1. orthorhombic ZnGe₂O₅ in Cmcm, orthorhombic: PBEsol ΔH_f -1.64 eV per atom